[CCSD(T)//ωB97X-D3(BJ)] the gas-phase dissociative ionization e⁻ + AlH(OH) → Al(OH)⁺ + H + 2 e⁻ (remark: not checked against measurements): thermochemical threshold energy at 0 K = 10.42 eV
[r²SCAN+rVV10] (2,4-dimethylpentadienyl)(ethylcyclopentadienyl)ruthenium adsorbed on bare Cu(111), not dissociated, surface concentration 0.67E14 cm-2: net Bader charge on the adsorbate = 0.06 e, work function change on adsorption = -1.17 eV
[scalar-relativistic CCSD(T)] isolated neutral P–Sb atom pair, state: lowest found, energy reference: free atoms (remark: not checked against measurements): interaction energy (0.25 Å apart) = 8130.9 eV, interaction energy (0.3 Å apart) = 5429.4 eV, interaction energy (0.35 Å apart) = 3750.1 eV, interaction energy (0.45 Å apart) = 1907.4 eV, interaction energy (0.5 Å apart) = 1418.6 eV, interaction energy (0.6 Å apart) = 840.3 eV
[rev-vdW-DF2//r²SCAN+rVV10] Ru(0001) surface with a (2×2) quarter-monolayer oxygen overlayer at hcp sites and 4.0 subsequently adsorbed chlorine atoms per nm², reaction HCl(g) → Cl(surface) + 1/2 H2(g), simulation cell with a 1.01 nm² cross-section parallel to the surface (remark: r2SCAN+rVV10 missed its lab check; a rebuilt layer, which a real surface needn't reach): mean reaction energy (from zero up to this coverage) = -1.26 eV
[ωB97M-V//r²SCAN+rVV10] EtOH adsorbed on fluorinated monoclinic HfO2(001), with 7.6 bridging F per nm², not dissociated, surface concentration 0.95E14 cm-2 (remark: not checked against measurements; one of several forms of this termination; the surface is metastable, as it has a lower form): adsorption energy (negative if bound) = -1.61 eV
[PBEsol on rescaled r²SCAN geometries] AlPt [P213], freestanding 1.03-nm-thick (110)-oriented thin film, atomic layers: 18, termination: Al on Al/Pt (both surfaces), as-cut outer layer spacing: 0.65 Å, temperature: 300 K, current direction: [001] (remark: not checked against measurements): ballistic conductance per width = 5.09 G₀/nm, ballistic conductance per cross-sectional area = 0.382 ×10¹⁵ S/m², ratio to the bulk's ballistic conductance per area = 1.83, ratio to the bulk's conductivity (at the same constant relaxation time) = 1.43
[RPBE] the Σ53 (950)[001] symmetric tilt grain boundary in fcc Al (remark: not checked against measurements): work of separation = 1.36 J/m²
[r²SCAN+rVV10] Si(111) with a full monolayer of CH3 groups in on-top sites, band of the Si-C stretch of CH3 bonded to Si (mixed with the motion of the slab's own bonds; 9 modes per cell), cell covering 1.2 square nanometres: harmonic wavenumber (intensity-weighted mean) = 680 cm-1, harmonic wavenumber with D in place of H = 637 cm-1
[binary-encounter-Bethe (BEB) theory on Hartree-Fock orbitals with an ωB97M-V threshold] gaseous W(CO)(NO), name: carbonyl(nitrosyl)tungsten (remark: not checked against measurements; Hartree-Fock's electronic state may differ from DFT's): total electron-impact ionization cross section at 50 eV = 10.0 Å², total electron-impact ionization cross section at 70 eV = 10.8 Å², total electron-impact ionization cross section at 100 eV = 10.7 Å², total electron-impact ionization cross section at 200 eV = 8.90 Å², total electron-impact ionization cross section at 500 eV = 5.43 Å², total electron-impact ionization cross section at 1000 eV = 3.35 Å²
[r²SCAN ΔSCF on r²SCAN+rVV10 geometries] bare α-Al2O3 (0001) substrate, Cl atom (bonded to Hf) of intact adsorbed HfCl4, adsorbate coverage of 0.73 per nm² (remark: not checked against measurements; at best metastable, as a reacted form is lower): core-level Cl 2p3/2 binding-energy shift (relative to Cl bonded to Hf in gaseous HfCl4) = -2.81 eV, initial-state part of the Cl 2p3/2 shift (relative to Cl bonded to Hf in gaseous HfCl4) = -1.74 eV, final-state (screening) part of the Cl 2p3/2 shift (relative to Cl bonded to Hf in gaseous HfCl4) = -1.07 eV
[DFT (PBEsol)] perovskite SrTiO3 with 1 La for Sr and 1 Al for Ti in 4 formula units, lowest arrangement found, stress-free, space group P1, pseudocubic axes a ≤ b ≤ c, single domain at 0 K and fixed strain (remark: the same calculation in r2SCAN+rVV10 missed its lab check; functionals disagree on whether it's polar; seems to include a switch that may be irreversible; the cell is polar, so this may be a frozen ferroelectric's response; omits the quantum motion that keeps real SrTiO3 non-polar): permittivity between fields of ±1 MV/cm (along b) = 154, polarization induced by 1 MV/cm (along b, in the stiffer sense) = 8.37 μC/cm², energy density stored at 1 MV/cm (along b, in the stiffer sense) = 3.48 J/cm³, polarization induced by 1 MV/cm (along b, in the softer sense) = 18.73 μC/cm², energy density stored at 1 MV/cm (along b, in the softer sense) = 4.78 J/cm³
[rev-vdW-DF2] Ga substituting for one Mo atom at a depth of 0.6 Å in Si-terminated Mo3Si(110): height of Ga above the clean surface's top atoms = -0.46 Å, displacement of Ga from the lattice site = 0.22 Å, distance from Ga to the nearest Si = 2.61 Å, distance from Ga to the nearest Mo = 2.69 Å, Bader charge of Ga = 0.20 e, largest displacement of a host atom = 0.10 Å
[harmonic transition-state theory on rev-vdW-DF2] the reaction CH2OH* → CH2* + OH* on Mo(110) (remark: this method missed its lab check on barriers): log10 of the forward rate constant in s⁻¹ (200 °C) = 11.1, log10 of the forward rate constant in s⁻¹ (300 °C) = 11.5, log10 of the forward rate constant in s⁻¹ (400 °C) = 11.7, log10 of the backward rate constant in s⁻¹ (300 °C, per site at unit coverages) = -4.4
[transition-state theory on r²SCAN+rVV10] clean W(110), reaction Ta(NMe2)5 → Ta(NMe2)4* + NMe2* (Ta(NMe2)5 = pentakis(dimethylamido)tantalum) at a full inhibitor layer of aniline (bound by aniline → C6H6N* + ½ H2; 2.0 per nm²), less one molecule per cell,, 1.48 nm² surface unit cell, gas-phase pressure of 10 Pa (remark: not checked against measurements; a lower path may exist; with estimated vibrations): Arrhenius activation energy of the reaction from the adsorbed state (250 °C) = 0.78 eV, log10 of the prefactor of the reaction from the adsorbed state in s⁻¹ (250 °C) = 9.6, log10 of the rate constant of the reaction from the adsorbed state in s⁻¹ (250 °C) = 2.1, log10 of the forward rate per site in s⁻¹, ignoring the reverse reaction (250 °C) = -2.4
[scalar-relativistic Hartree-Fock] isolated neutral La–Bi atom pair, state: lowest found, energy reference: free atoms (remark: not checked against measurements; lacks spin-orbit coupling, which matters here): interaction energy (1.2 Å apart) = 184.6 eV, interaction energy (1.3 Å apart) = 128.7 eV, interaction energy (1.4 Å apart) = 91.01 eV, interaction energy (1.5 Å apart) = 64.78 eV, interaction energy (1.6 Å apart) = 46.15 eV, interaction energy (1.8 Å apart) = 23.47 eV
[ωB97X-D3(BJ)] transition state of the gas-phase ligand metathesis of In(CH3)3 with SiH2Cl2 yielding In(CH3)2Cl and SiH2ClCH3, singlet reaction channel: In-C distance (breaking bond) = 2.50 Å, In-C Mayer bond order (breaking bond) = 0.32, Si-Cl distance (breaking bond) = 2.24 Å, Si-Cl Mayer bond order (breaking bond) = 0.75, In-Cl distance (forming bond) = 2.53 Å, In-Cl Mayer bond order (forming bond) = 0.45